Calculations on an O atom (bonded to 2 In and 1 Ga; 2.94 Å from the defect) at an O vacancy holding two H (charge 0; as two H on metals; the missing O was bonded to 2 In and 2 Zn; nearest metals In at 1.9 Å, In at 2.2 Å, Zn at 2.3 Å, Zn at 2.3 Å and Ga at 3.4 Å) in amorphous InGaZnO4 of low density (5.24 g/cm³) with HSE06 on r2SCAN geometries (remark: such values missed their lab check; a learned potential made the glass) yield a ¹⁷O quadrupolar coupling constant C_Q of 5.15 MHz.